DFT results

crystal	case	theory	remark	result
amorphous Si3N4 with 4.3 F and 4.3 NH per nm²	bis(ethylbenzene)molybdenum adsorbed, 1.16 nm² cell, gas at 10 Pa	transition-state theory on rev-vdW-DF2//r²SCAN+rVV10	not checked against measurements; a structure isn't fully relaxed; crowded by its periodic images; one patch of a glass that a learned potential made; the slab has a lower form	log10 of the equilibrium fractional coverage by the intact molecule, ignoring reactions (250 °C) -6.9
amorphous MoO3 with 4.1 OH per nm² (a model of molybdenum's native oxide)	reaction [C2H3O2]* + MoCl5 → Cl* + [C2H3O2]MoCl4* at a full inhibitor layer of acetic acid (bound by AcOH + OH* → C2H3O2* + H2O; 4.1 per nm²), 1.46 nm² cell, gas at 10 Pa	transition-state theory on rev-vdW-DF2//r²SCAN+rVV10	not checked against measurements; a structure isn't fully relaxed; from a constrained structure, not a true saddle; one patch of a glass that a learned potential made; the reference layer relaxed to a lower form; with estimated vibrations	log10 of the rate constant of the reaction from the adsorbed state in s⁻¹ (400 °C) 4.0
amorphous WO$_{3}$ with 4.1 OH/nm² (model of the native oxide on W)	reaction O-H* + MoCl5 → O-MoCl4* + HCl at a full inhibitor layer of ethanol (bound by EtOH + OH* → C2H5O* + H2O; 3.4 per nm²), 1.46 nm² supercell, gas pressure 10 Pa	transition-state theory on optB88-vdW//r²SCAN+rVV10	not checked against measurements; a surface atom is drawn up, over an unknown barrier; from a constrained structure, not a true saddle; one patch of a glass that a learned potential made; the products lie above the transition state; with estimated vibrations	Arrhenius activation energy of the reaction from the adsorbed state (400 °C) 0.44 eV; log10 of the rate constant of the reaction from the adsorbed state in s⁻¹ (400 °C) 9.9; log10 of the reaction probability per collision (400 °C) -0.4
hydroxylated monoclinic HfO$_{2}$($\bar{1}$11) surface with 2.3 terminal and 2.3 bridging OH groups per nm²	reaction C3H9OSi* + H* → C3H10OSi at a full inhibitor layer of (dimethylamino)trimethylsilane (bound by SiMe3(NMe2) + H* → SiC3H9* + C2H7N; 3.1 per nm²), 1.31 nm² of surface per supercell	HSE06-D3(BJ)//r²SCAN+rVV10	r2SCAN+rVV10 missed its lab check on layers' densities and losses; a lower path may exist	activation barrier 1.09 eV
m-ZrO$_{2}$($\bar{1}$11) hydroxylated with 4.5 bridging OH nm⁻²	(benzene)(1,3-cyclohexadiene)ruthenium adsorbed, 1.33 nm² of surface per supercell	rev-vdW-DF2//r²SCAN+rVV10	not checked against measurements	molecular adsorption energy (negative if bound) -0.78 eV
clean (110) surface of molybdenum	reaction MoO2Cl2 → MoOCl2* + O* at a full inhibitor layer of (dimethylamino)dimethyl(octyl)silane (bound by SiMe2(nOct)(NMe2) → SiC12H28N* + ½ H2; 2.6 per nm²), 1.54 nm² supercell, gas pressure 10 Pa	transition-state theory on optB88-vdW//r²SCAN+rVV10	not checked against measurements; from a constrained structure, not a true saddle; the top may be a constrained point on the way into the layer; with estimated vibrations	log10 of the reaction probability per collision (400 °C) -1.3
disordered RuO2 layer on Ru(0001), with 3.8 OH per nm² (a model of ruthenium's native oxide)	tricarbonyl(trimethylenemethane)ruthenium adsorbed on a full inhibitor layer of acetylacetone (enol) (bound by Hacac + OH* → C5H7O2* + H2O; 2.5 per nm²), less one molecule per cell,, 1.57 nm² cell, gas at 10 Pa	transition-state theory on rev-vdW-DF2//r²SCAN+rVV10	not checked against measurements; its electronic state is in doubt; one patch of a glass that a learned potential made; with estimated vibrations	log10 of the equilibrium fractional coverage by the intact molecule, ignoring reactions (250 °C) -6.9
clean (100)-oriented TiN surface	(1,3-cyclohexadiene)(p-cymene)ruthenium adsorbed on a full inhibitor layer of acetylacetone (enol) (bound by Hacac → C5H7O2* + ½ H2; 3.4 per nm²), 1.78 nm² of surface per supercell	rev-vdW-DF2//r²SCAN+rVV10	not checked against measurements; its electronic state is in doubt	molecular adsorption energy (negative if bound) -0.64 eV
methylated amorphous SiO2 (a model of SiOCH), with 2.8 Si-CH3 and 1.4 OH per nm², carrying the product of O-H* + Mo(MeCp)(CO)2(NO) → O-Mo(CO)2(NO)* + MeCpH	H2 adsorbed, 1.45 nm² supercell, gas pressure 10 Pa	transition-state theory on optB88-vdW//r²SCAN+rVV10	not checked against measurements; one patch of a glass that a learned potential made; the slab may have a lower form	log10 of the equilibrium fractional coverage by the intact molecule, ignoring reactions (250 °C) -10.1
a-TiO$_{2}$ (4.1 OH/nm²) bearing O-MoO$_{2}$(acac)* formed by O-H* + MoO$_{2}$(acac)2 → O-MoO$_{2}$(acac)* + Hacac	reaction MoO2(acac)* + H2 → MoHO2* + Hacac, 1.46 nm² of surface per supercell	r²SCAN+rVV10	not checked against measurements; one patch of a glass that a learned potential made; the precursor's own reaction is doubtful	reaction energy (from the separated reactants to the adsorbed products) 0.70 eV; reaction energy (from the separated reactants to the separated products) 2.08 eV; desorption energy of the gaseous product 1.38 eV
amorphous Al2O3 with 7.2 F per nm²	reaction Hf(NMe2)4 → Hf(NMe2)3* + NMe2* (Hf(NMe2)4 = tetrakis(dimethylamido)hafnium) at a full inhibitor layer of aniline (bound by aniline → aniline*; 0.9 per nm²), 1.11 nm² cell	r²SCAN+rVV10	not checked against measurements; in the adsorbed product the ligand only bridges to the surface; one patch of a glass that a learned potential made; the slab has a lower form	reaction energy (from the separated reactants to the adsorbed products) -1.94 eV
amorphous Ta2O5 with 4.7 OH per nm², carrying the product of Ru(PhEt)(Et-chd) → RuC8H12* + C8H10* (and then C8H10 leaves to the gas)	H2 adsorbed, 1.27 nm² of surface per supercell	r²SCAN+rVV10	includes a rearrangement of the surface; one patch of a glass that a learned potential made; the precursor's own reaction is doubtful; the slab has a lower form	change in the cell's dipole moment on adsorption (positive if its positive end points outward) -0.31 e Å; zero-point correction to the adsorption energy 0.16 eV; harmonic entropy of adsorption (250 °C, 1 bar) -126 J/(mol K)
bare C54-phase TiSi$_{2}$(001)	reaction C5H13O2Si* + H2O → C5H14O2Si + OH* at a full inhibitor layer of trimethoxy(propyl)silane (bound by Si(nPr)(OMe)3 → SiC5H13O2* + CH3O*; 1.3 per nm²), 1.57 nm² of surface per supercell	r²SCAN+rVV10	the slab has a lower form	zero-point correction to the transition-state energy (relative to the separated reactants) -0.05 eV
clean (0001) surface of cobalt	reaction [C5H14NSi]* + CoCp(CO)2 → C5H5* + [C5H14NSi]Co(CO)2* (CoCp(CO)2 = dicarbonyl(cyclopentadienyl)cobalt) at a full inhibitor layer of (dimethylamino)trimethylsilane (bound by SiMe3(NMe2) → SiC5H14N* + ½ H2; 2.0 per nm²), 1.47 nm² supercell, gas pressure 10 Pa	transition-state theory on rev-vdW-DF2//r²SCAN+rVV10	not checked against measurements; from a constrained structure, not a true saddle; with estimated vibrations	log10 of the rate constant of the reaction from the adsorbed state in s⁻¹ (250 °C) -16.5
Ru(0001) surface with a full monolayer of hydrogen adsorbed at fcc sites	reaction Hf(MeCp)2Me(OMe) → C14H19HfO* + H* (by C-H scission; Hf(MeCp)2Me(OMe) = methoxo(methyl)bis(methylcyclopentadienyl)hafnium), 1.01 nm² of surface per supercell	r²SCAN+rVV10	not checked against measurements	reaction energy (from the separated reactants to the adsorbed products, with the surface annealed) 0.28 eV
NH$_{2}$/OH/NH-terminated amorphous Si$_{2}$N$_{2}$O (1.7, 3.4 and 3.4 groups/nm², respectively)	reaction N-H* + Ru(dmbd)(CO)3 → N-Ru(CO)3(dmbd·H)* (Ru(dmbd)(CO)3 = tricarbonyl(2,3-dimethylbutadiene)ruthenium), 1.18 nm² supercell, gas pressure 10 Pa	transition-state theory on r²SCAN+rVV10	this method missed its lab check on sticking probabilities; a lower path may exist; its edge-sharing tetrahedra may be unusually reactive; one patch of a glass that a learned potential made; the product can fall back, so it assumes a further step that takes 1 s; the slab has a lower form; with estimated vibrations	log10 of the net rate per site in s⁻¹, ignoring competing reactions (150 °C) -22.5; log10 of the net rate per site in s⁻¹, ignoring competing reactions (250 °C) -21.0; log10 of the net rate per site in s⁻¹, ignoring competing reactions (350 °C) -20.0; log10 of the net rate per site in s⁻¹, ignoring competing reactions (450 °C) -19.2